Simulation summary

PET-OMAD-S (machine-learned potential) gives CGe$_{4}$Pb$_{4}$Sn in R3m a Hill shear modulus of 18.12 GPa, a Young's modulus E in the Hill approximation of 48.11 GPa, an elastic stiffness c11 of 73.04 GPa, an elastic stiffness c12 of 35.96 GPa, an elastic stiffness c13 of 28.49 GPa and an elastic stiffness c33 of 87.01 GPa.

GGA-PBEsol predicts that BInPSb in R3m (on the lattice of InBPAs) has a Hill shear modulus of 41.99 GPa, a Young's modulus E in the Hill approximation of 113.2 GPa, an elastic stiffness c11 of 191.0 GPa, an elastic stiffness c12 of 82.25 GPa, an elastic stiffness c13 of 80.28 GPa and an elastic stiffness c33 of 258.6 GPa.

PET-OMat-S (machine-learned potential) predicts that Nb$_{2}$Pd$_{3}$S$_{8}$ in Pbam has a Hill shear modulus of 16.18 GPa, a Young's modulus E in the Hill approximation of 39.88 GPa, a Voigt-Reuss-Hill Poisson ratio ν$_{VRH}$ of 0.233, a polycrystalline longitudinal elastic wave velocity v$_{l}$ of 3.210 km s⁻¹, a shear sound speed (polycrystalline) of 1.895 km s⁻¹ and an elastic-constant Debye temperature T$_{D}$ of 224.5 K.

Stillinger-Weber (force field) predicts that ordered Cd$_{0.5}$Zn$_{0.5}$Te in P3m1 has a Hill shear modulus of 20.41 GPa, a Young's modulus E in the Hill approximation of 53.70 GPa, an elastic stiffness c11 of 83.23 GPa, an elastic stiffness c12 of 37.04 GPa, an elastic stiffness c13 of 30.79 GPa and an elastic stiffness c33 of 73.89 GPa.

PET-OMat-S (machine-learned potential) gives ZrCuPb2 in P4/nmm a Hill shear modulus of 13.27 GPa, a Young's modulus E in the Hill approximation of 37.63 GPa, an elastic stiffness c11 of 117.3 GPa, an elastic stiffness c12 of 55.58 GPa, an elastic stiffness c13 of 59.00 GPa and an elastic stiffness c33 of 108.6 GPa.

MACE-MPA-0+D3(BJ) (machine-learned potential) gives BaMgO$_{6}$Ti$_{2}$ in Pmm2 a Hill shear modulus of 39.66 GPa, a Young's modulus E in the Hill approximation of 97.58 GPa, a Voigt-Reuss-Hill Poisson ratio ν$_{VRH}$ of 0.230, a polycrystalline longitudinal elastic wave velocity v$_{l}$ of 5.042 km s⁻¹, a shear sound speed (polycrystalline) of 2.985 km s⁻¹ and an elastic-constant Debye temperature T$_{D}$ of 416.7 K.

LDA predicts that BrIPb in P3m1 has a Hill shear modulus of 8.98 GPa, a Young's modulus E in the Hill approximation of 23.43 GPa, an elastic stiffness c11 of 36.05 GPa, an elastic stiffness c12 of 12.76 GPa and an elastic stiffness c13 of 14.68 GPa.

PET-OMat-S (machine-learned potential) gives CTiW in Pna2$_{1}$ a Hill shear modulus of 102.6 GPa, a Young's modulus E in the Hill approximation of 270.2 GPa, a Voigt-Reuss-Hill Poisson ratio ν$_{VRH}$ of 0.316, a polycrystalline longitudinal elastic wave velocity v$_{l}$ of 5.983 km s⁻¹, a shear sound speed (polycrystalline) of 3.101 km s⁻¹ and an elastic-constant Debye temperature T$_{D}$ of 443.7 K.